At the SOGGA level, tetragonal FeNiZn4Cd2 (P4/mmm, #123) shows a net magnetic moment of 0.28 μB/atom.
At the SCAN+rVV10 level, cubic Hf2FeIr (Fm-3m, #225) shows a net magnetic moment of 0.27 μB/atom.
At the hybrid DFT (HSE06) level, CuAgAlFeS4 (I-4) (1 + 1 superlattice) (remark: not the ground state) shows a net magnetic moment of 0.62 μB/atom.
According to DFT (r2SCAN), hexagonal MnWP2 (P63/mmc, #194) has a net magnetic moment of 0.62 μB/atom.